Formula, Case, Theory, Remark, Result
an O vacancy in amorphous Ga-Zn oxide (Ga:Zn = 1:5), mean over samples, DD-PBE0, a learned potential made the glass; not checked against measurements, "effective long-range hopping barrier with the deepest site as energy zero, charge +2 1.54 eV"
a-InGaZnO₄ with interstitial H, 168-atom sample no. 7, HISS, "a learned potential made the glass; the activation energy is too high, to judge by measurements", "effective long-range hopping barrier with the deepest site as energy zero, charge +1 1.17 eV"
oxygen vacancy in amorphous In–Ga–O (In:Ga = 1:2), 180-atom sample no. 4, HISS, a learned potential made the glass; not checked against measurements; corrected for the glass's own relaxation, "effective long-range hopping barrier with the deepest site as energy zero, charge +2 1.58 eV"
V_O defect in amorphous Ga₂O₃, 180-atom sample no. 5, DD-PBE0, a learned potential made the glass; not checked against measurements, "effective long-range hopping barrier with the deepest site as energy zero, charge +2 2.23 eV"
an O vacancy in amorphous In-Zn oxide (In:Zn = 2:1), 168-atom sample no. 6, HSE06, a learned potential made the glass; not checked against measurements, "effective long-range hopping barrier with the deepest site as energy zero, charge +2 0.91 eV"
oxygen vacancy in amorphous In–Zn–O (In:Zn = 1:2), 156-atom sample no. 2, r2SCAN, a learned potential made the glass; not checked against measurements; corrected for the glass's own relaxation, "effective long-range hopping barrier with the deepest site as energy zero, charge +2 1.26 eV"
oxygen vacancy in amorphous In–Ga–O (In:Ga = 3:1), 180-atom sample no. 8, r2SCAN, a learned potential made the glass; not checked against measurements; corrected for the glass's own relaxation, "effective long-range hopping barrier with the deepest site as energy zero, charge +2 1.37 eV"
interstitial hydrogen in amorphous indium gallium zinc oxide (In:Ga:Zn = 1:1:2), 162-atom sample no. 6, HSE06, "a learned potential made the glass; the activation energy is too high, to judge by measurements", "effective long-range hopping barrier with the deepest site as energy zero, charge +1 1.33 eV"
interstitial hydrogen in amorphous indium gallium zinc oxide (In:Ga:Zn = 1:4:1), 174-atom sample no. 6, HSE06, "a learned potential made the glass; the activation energy is too high, to judge by measurements", "effective long-range hopping barrier with the deepest site as energy zero, charge +1 1.52 eV"
an O vacancy in amorphous In-Ga-Zn oxide (In:Ga:Zn = 5:1:3), 168-atom sample no. 4, HSE06, a learned potential made the glass; not checked against measurements; corrected for the glass's own relaxation, "effective long-range hopping barrier with the deepest site as energy zero, charge +2 1.71 eV"
interstitial hydrogen in amorphous indium zinc oxide (In:Zn = 1:5), mean over samples, HSE06 (relaxed in HSE06), "a learned potential made the glass; the activation energy is too high, to judge by measurements", "effective long-range hopping barrier with the deepest site as energy zero, charge +1 1.21 eV"
V_O in amorphous In-Ga-Zn-O (In:Ga:Zn = 3:2:1 at. ratio), 174-atom sample no. 1, r2SCAN, a learned potential made the glass; not checked against measurements, "effective long-range hopping barrier with the deepest site as energy zero, charge +2 1.25 eV"
interstitial hydrogen in amorphous indium gallium zinc oxide (In:Ga:Zn = 2:1:1), mean over samples, HISS, "a learned potential made the glass; the activation energy is too high, to judge by measurements", "effective long-range hopping barrier with the deepest site as energy zero, charge +1 1.47 eV"
interstitial hydrogen in amorphous indium gallium oxide (In:Ga = 1:1), 180-atom sample no. 2, r2SCAN, "a learned potential made the glass; the activation energy is too high, to judge by measurements", "effective long-range hopping barrier with the deepest site as energy zero, charge +1 1.32 eV"
interstitial H in amorphous In-Zn oxide (In:Zn = 1:1), 162-atom sample no. 6, DD-PBE0, "a learned potential made the glass; the activation energy is too high, to judge by measurements; the highest saddle's energy is only estimated", "effective long-range hopping barrier with the deepest site as energy zero, charge +1 1.16 eV"
an O vacancy in amorphous In-Ga-Zn oxide (In:Ga:Zn = 1:3:2), 168-atom sample no. 8, HSE06, a learned potential made the glass; not checked against measurements, "effective long-range hopping barrier with the deepest site as energy zero, charge +2 1.65 eV"
interstitial hydrogen in amorphous gallium zinc oxide (Ga:Zn = 5:1), 174-atom sample no. 8, r2SCAN, "a learned potential made the glass; the activation energy is too high, to judge by measurements", "effective long-range hopping barrier with the deepest site as energy zero, charge +1 1.29 eV"
interstitial hydrogen in amorphous indium gallium zinc oxide (In:Ga:Zn = 4:1:1), 174-atom sample no. 6, DD-PBE0, "a learned potential made the glass; the activation energy is too high, to judge by measurements", "effective long-range hopping barrier with the deepest site as energy zero, charge +1 1.75 eV"
interstitial H in amorphous In-Ga-Zn oxide (In:Ga:Zn = 5:1:6), 162-atom sample no. 1, HSE06, "a learned potential made the glass; the activation energy is too high, to judge by measurements", "effective long-range hopping barrier with the deepest site as energy zero, charge +1 1.16 eV"
interstitial hydrogen in amorphous indium gallium zinc oxide (In:Ga:Zn = 1:3:6), 154-atom sample no. 4, HSE06, "a learned potential made the glass; the activation energy is too high, to judge by measurements", "effective long-range hopping barrier with the deepest site as energy zero, charge +1 1.15 eV"
a-In₂O₃ with interstitial H, 180-atom sample no. 6, DD-PBE0, "a learned potential made the glass; the activation energy is too high, to judge by measurements", "effective long-range hopping barrier with the deepest site as energy zero, charge +1 1.42 eV"
interstitial H in amorphous In-Ga-Zn oxide (In:Ga:Zn = 2:1:2), 161-atom sample no. 2, HISS, "a learned potential made the glass; the activation energy is too high, to judge by measurements; the highest saddle's energy is only estimated", "effective long-range hopping barrier with the deepest site as energy zero, charge +1 1.73 eV"
V_O in amorphous In-Ga-Zn-O (In:Ga:Zn = 3:1:2 at. ratio), mean over samples, HISS, a learned potential made the glass; not checked against measurements, "effective long-range hopping barrier with the deepest site as energy zero, charge +2 1.64 eV"
interstitial hydrogen in amorphous indium gallium zinc oxide (In:Ga:Zn = 2:1:3), 162-atom sample no. 2, HSE06, "a learned potential made the glass; the activation energy is too high, to judge by measurements", "effective long-range hopping barrier with the deepest site as energy zero, charge +1 1.23 eV"